bare W(110), reaction Mo(PhEt)2 → C16H19Mo* + H* (by C-H scission; Mo(PhEt)2 = bis(ethylbenzene)molybdenum) at a full inhibitor layer of butanethiol (bound by BuSH → C4H9S* + ½ H2; 6.1 per nm²), 1.48 nm² cell, gas at 10 Pa
functional: transition-state theory on rev-vdW-DF2//r2SCAN+rVV10
remark: not checked against measurements; a structure isn't fully relaxed; from a constrained structure, not a true saddle; the inhibitors move aside, over an unknown barrier; with estimated vibrations
Arrhenius activation energy of the reaction from the adsorbed state at 250 °C: 6.19 eV
log10 of the rate constant from the adsorbed state in s⁻¹ at 250 °C: -48.0
log10 of the reaction probability per impingement at T = 250 °C: -62.8

silicon (100)-(2×1) surface in which every dimer carries one NH<sub>2</sub> group and one hydrogen atom (NH<sub>2</sub> always on the same side of the row), reaction Ru(dmbd)(CO)3 → Ru(dmbd)(CO)2* + CO (Ru(dmbd)(CO)3 = tricarbonyl(2,3-dimethylbutadiene)ruthenium), 1.18 nm² supercell, gas pressure 10 Pa
functional: transition-state theory on rev-vdW-DF2//r2SCAN+rVV10
remark: this method missed its lab check on sticking probabilities
Arrhenius activation energy of the reaction from the adsorbed state at 250 °C: 1.59 eV
log10 of the rate constant from the adsorbed state in s⁻¹ at 250 °C: -2.3
log10 of the back-reaction rate constant in s⁻¹ at 250 °C: 8.4
log10 of the reaction probability per impingement at T = 250 °C: -15.8

clean TiN(100), reaction Rh(acac)3 → Rh(acac)2* + acac* (Rh(acac)3 = tris(acetylacetonato)rhodium), 1.78 nm² supercell, gas pressure 10 Pa
functional: transition-state theory on r2SCAN+rVV10
remark: this method missed its lab check on sticking probabilities; a higher saddle may lie on the way; crowded by its periodic images; the adsorbed molecule has a nearly broken bond
Arrhenius activation energy of the reaction from the adsorbed state at 250 °C: 0.77 eV
log₁₀ of the Arrhenius prefactor for the surface reaction starting from the adsorbed state, in s⁻¹, at 250 °C: 11.7
log10 of the rate constant from the adsorbed state in s⁻¹ at 250 °C: 4.3
lg(r<sub>f</sub> / s⁻¹) per site, reverse reaction excluded, T = 250 °C: 3.8

amorphous SiO<sub>2</sub> surface with an OH density of 4.1 nm⁻², reaction [C6H5O]* + HfCl4 → Cl* + [C6H5O]HfCl3 at a full inhibitor layer of phenol (bound by phenol + OH* → C6H5O* + H2O; 4.1 per nm²), 1.45 nm² supercell, gas pressure 10 Pa
functional: transition-state theory on optB88-vdW//r2SCAN+rVV10
remark: not checked against measurements; one patch of a glass that a learned potential made; the slab has a lower form; with estimated vibrations
Arrhenius activation energy of the reaction from the adsorbed state at 250 °C: 2.39 eV
log10 of the rate constant from the adsorbed state in s⁻¹ at 250 °C: -11.4
log10 of the back-reaction rate constant in s⁻¹ at 250 °C: -4.6
log10 k<sub>des</sub> (k<sub>des</sub> in s⁻¹) for the gaseous product at 250 °C: 11.3
log10 of the reaction probability per impingement at T = 250 °C: -22.2

bare Ru(0001) surface, reaction Hf(NMe2)4 → C8H23HfN4* + H* (by C-H scission; Hf(NMe2)4 = tetrakis(dimethylamido)hafnium) at a full inhibitor layer of 1-hexene (bound by BuCHCH2 → C6H11* + ½ H2; 4.4 per nm²), 1.57 nm² supercell, gas pressure 10 Pa
functional: transition-state theory on optB88-vdW//r2SCAN+rVV10
remark: not checked against measurements; the inhibitors move aside, over an unknown barrier; with estimated vibrations
Arrhenius activation energy of the reaction from the adsorbed state at 250 °C: 2.57 eV
log10 of the rate constant from the adsorbed state in s⁻¹ at 250 °C: -16.2
log10 of the back-reaction rate constant in s⁻¹ at 250 °C: 6.8
log10 of the reaction probability per impingement at T = 250 °C: -27.1

amorphous HfO<sub>2</sub> surface with an OH density of 6.7 nm⁻², reaction O-H* + InMe3 → O-InMe2* + CH4 (InMe3 = trimethylindium) at a full inhibitor layer of (dimethylamino)trimethylsilane (bound by SiMe3(NMe2) + H* → SiC3H9* + C2H7N; 2.5 per nm²), less one molecule per cell,, 1.19 nm² supercell, gas pressure 10 Pa
functional: transition-state theory on ωB97M-V//r2SCAN+rVV10
remark: not checked against measurements; one patch of a glass that a learned potential made; with estimated vibrations
Arrhenius activation energy of the reaction from the adsorbed state at 250 °C: 1.05 eV
log10 of the rate constant from the adsorbed state in s⁻¹ at 250 °C: 3.0
log10 of the back-reaction rate constant in s⁻¹ at 250 °C: 3.2
log10 of the reaction probability per impingement at T = 250 °C: -4.4

bare Pt(111) surface, reaction HfCl4 → HfCl3* + Cl* at a full inhibitor layer of butylphosphonic acid (bound by BuPO3H2 → PC4H10O3* + ½ H2; 4.8 per nm²), less one molecule per cell,, 1.67 nm² supercell, gas pressure 10 Pa
functional: transition-state theory on optB88-vdW//r2SCAN+rVV10
remark: not checked against measurements; an unconfirmed saddle; the reference layer relaxed to a lower form; with estimated vibrations
Arrhenius activation energy of the reaction from the adsorbed state at 250 °C: 1.04 eV
log10 of the rate constant from the adsorbed state in s⁻¹ at 250 °C: 3.1
log10 of the back-reaction rate constant in s⁻¹ at 250 °C: 5.8
lg(r<sub>f</sub> / s⁻¹) per site, reverse reaction excluded, T = 250 °C: 3.0

bare Cu(111) surface, reaction HfCl4 → HfCl3* + Cl* at a full inhibitor layer of thiophene (bound by thiophene → C4H3S* + ½ H2; 4.7 per nm²), less one molecule per cell,, 1.48 nm² supercell, gas pressure 10 Pa
functional: transition-state theory on r2SCAN+rVV10
remark: not checked against measurements; an unconfirmed saddle; the inhibitors move aside, over an unknown barrier; with estimated vibrations
Arrhenius activation energy of the reaction from the adsorbed state at 250 °C: 0.23 eV
log₁₀ of the Arrhenius prefactor for the surface reaction starting from the adsorbed state, in s⁻¹, at 250 °C: 13.1
log10 of the rate constant from the adsorbed state in s⁻¹ at 250 °C: 10.9
log10 of the back-reaction rate constant in s⁻¹ at 250 °C: 11.7
lg(r<sub>f</sub> / s⁻¹) per site, reverse reaction excluded, T = 250 °C: 3.4